Crystal & Symmetry & Method & Result \\
\hline
Ba2AgAu6Bi & C2/m & r2SCAN & number of electrons in occupied 5p states per Ba atom 6.0; band center ε_5p − E$_F$ of occupied Ba states -14.01 eV; number of electrons in occupied 4d states per Ag atom 9.9; band center ε_4d − E$_F$ of occupied Ag states -4.74 eV; number of electrons in occupied 5d states per Au atom 9.8; band center ε_5d − E$_F$ of occupied Au states -4.34 eV \\
Mn$_{2}$Na$_{2}$Se$_{6}$U & No. 12 & r²SCAN+rVV10 & number of electrons in occupied 3d states per Mn atom 5.3; band center ε_3d − E$_F$ of occupied Mn states -3.34 eV; number of electrons in occupied 6d states per U atom 2.6; number of electrons in occupied 5f states per U atom 2.9; band center ε_5f − E$_F$ of occupied U states -1.19 eV; number of electrons in occupied 4p states per Se atom 4.7 \\
C$_2$HO$_2$Cl$_3$ & P2$_1$/c, No. 14 & r²SCAN+rVV10 & number of electrons in occupied 2p states per C atom 2.0; VBM-referenced center of mass of the occupied C 2p partial DOS -5.81 eV; number of electrons in occupied 1s states per H atom 0.4; VBM-referenced center of mass of the occupied H 1s partial DOS -8.17 eV; number of electrons in occupied 2p states per O atom 4.7; VBM-referenced center of mass of the occupied O 2p partial DOS -3.59 eV \\
CuAsO$_4$ & C2/c, No. 15 & r2SCAN & number of electrons in occupied 3d states per Cu atom 9.0; VBM-referenced center of mass of the occupied Cu 3d partial DOS -2.61 eV; number of electrons in occupied 4s states per As atom 0.6; VBM-referenced center of mass of the occupied As 4s partial DOS -8.74 eV; number of electrons in occupied 4p states per As atom 1.2; VBM-referenced center of mass of the occupied As 4p partial DOS -4.80 eV \\